Compound; Space group; Case; Functional; Remark; Result
monoclinic BaInGa₂Ge; No. 5; (100) surface plane, 7.2 Å thin film; MACE-MPA-0 (machine-learned potential); -; surface energy 0.42 J/m²
orthorhombic V₂WSi₆; No. 21; (001) surface plane, 12.7 Å thin film; optB86b-vdW; doubtful: it includes the strain energy of another functional's geometry; surface energy 2.39 J/m²
hexagonal Ru₂B₃; No. 194; Ru-site Zr, on 1 of 16 sublattice sites; DFT-PBEsol; -; near-Fermi-level density of states (DOS, window half-width ≈ 0.4 eV) 0.239 states/eV per atom
tetragonal Zr₅Se₄; No. 87; (110) surface plane, 14.6 Å thin film; BEEF-vdW; doubtful: it includes the strain energy of another functional's geometry; surface energy 0.58 J/m²
tetragonal Sr₄SbAsBr₂; No. 119; -; vdW-DF2; -; average volume per atom 36.6 Å³ per atom
rhombohedral CoNiCu₂; No. 160; (112̄0) surface plane, 3.7 Å thin film; DFT-PBEsol; -; "near-Fermi-level density of states (DOS, window half-width ≈ 0.2 eV) 1.016 states/eV per atom; spin polarisation in the vicinity of the Fermi level -66.22 %; maximum atom-resolved spin moment 1.913 μ_B"
triclinic ordered W₂.₅Mo₂.₅Ge₃; No. 1; -; DFT (r2SCAN); -; "cell parameter a 4.984 angstrom; b-axis length 7.386 angstrom; unit-cell edge length c 7.386 angstrom"
Cs2Sb; Pnma; (100) surface, 16.0 Å film; DFT (r2SCAN); -; electron affinity χ 1.08 eV
Rb2Cu2HfTe4; C2/m; -; TM; doubtful: it includes the strain energy of another functional's geometry; formation energy -0.71 eV per atom
tetragonal Cu₄Zn₄Al; No. 139; (110) surface plane, 11.0 Å thin film; MS-PBEl; doubtful: it includes the strain energy of another functional's geometry; surface energy 1.35 J/m²
cubic Rh₇In; No. 225; In-site Ag, on 1 of 4 sublattice sites; r²SCAN+SOC; -; near-Fermi-level density of states (DOS, window half-width ≈ 0.4 eV) 1.102 states/eV per atom
trigonal ordered Ga₀.₅Al₀.₅P₀.₅As₀.₅; No. 156; P-site Si, on 1 of 9 sublattice sites; PBEsol+D3; doubtful: it includes the strain energy of another functional's geometry; ΔE_sub 2.10 eV